Task: estimate the transition-state theory on PBEsol with r2SCAN+rVV10's prefactor result for a single Co adatom on Cu(100) with Al in a quarter of its top layer (remark: not checked against measurements; the added element's arrangement is assumed; the prefactor is assumed, and may be tenfold off).
Answer: rate per path of exchange with a surface atom (25 °C) 0.16 s⁻¹, rate per path of exchange with a surface atom (100 °C) 79 s⁻¹, rate per path of exchange with a surface atom (250 °C) 92000 s⁻¹ and rate per path of exchange with a surface atom (400 °C) 4.6e+06 s⁻¹

Q: What does transition-state theory on r2SCAN+rVV10 give for an individual copper atom adsorbed on W(110) with 1/4 ML of copper embedded in the first atomic layer (remark: not checked against measurements; the added element's arrangement is assumed; the prefactor is assumed, and may be tenfold off)?
A: The rate per path of exchange with a surface atom (25 °C) is 0.020 s⁻¹, the rate per path of exchange with a surface atom (100 °C) is 14 s⁻¹, the rate per path of exchange with a surface atom (250 °C) is 23000 s⁻¹ and the rate per path of exchange with a surface atom (400 °C) is 1.4e+06 s⁻¹.